{"compound": "TmPtP", "space_group": "P-6m2, no. 187", "system": "neutral P-on-Pt antisite defect (P_Pt), simulation box of 24 atoms", "method": "HSE06", "density of states within about 0.4 eV of the Fermi energy [states/eV per atom]": 0.296, "spin polarization near the Fermi level [%]": -5.31, "total spin magnetic moment of the cell [Bohr magnetons]": 16.12, "maximum atom-resolved spin moment [Bohr magnetons]": 2.005}
{"compound": "CoMg3Zn5", "space_group": "P-62m", "method": "r2SCAN-L", "density of states within about 0.4 eV of the Fermi energy [states/eV per atom]": 0.507}
{"compound": "ordered PtGe0.5Si0.5", "space_group": "Pmc21, no. 26", "system": "neutral vacant Pt site (Va_Pt) (site 2 of 4), simulation box of 32 atoms", "method": "HISS", "density of states within about 0.4 eV of the Fermi energy [states/eV per atom]": 0.198}
{"compound": "ordered Nb2W0.5Mo2.5", "space_group": "P4/mmm, no. 123", "system": "neutral vacant Mo site (Va_Mo) (site 1 of 3), simulation box of 40 atoms", "method": "r2SCAN", "density of states within about 0.4 eV of the Fermi energy [states/eV per atom]": 0.648}
{"compound": "Ag9In2Bi", "space_group": "P4/mmm, no. 123", "method": "mBEEF", "density of states within about 0.4 eV of the Fermi energy [states/eV per atom]": 0.281}
{"compound": "Zr3Pd2Zn7", "space_group": "C2/m, no. 12", "system": "W at the Zr position (W_Zr) (15-fold site), site fraction 1/9", "method": "optB88-vdW", "density of states within about 0.4 eV of the Fermi energy [states/eV per atom]": 0.750}
{"compound": "Ti2ZnO", "space_group": "P21/m, no. 11", "system": "neutral native Ti interstitial (Ti_i), simulation box of 32 atoms", "method": "PBEsol", "density of states within about 0.4 eV of the Fermi energy [states/eV per atom]": 0.656}
{"compound": "Zr2PtPdGa2", "space_group": "P-6m2", "system": "neutral Pt-on-Zr antisite, 36-atom cell", "method": "PBEsol", "density of states within about 0.4 eV of the Fermi energy [states/eV per atom]": 0.582}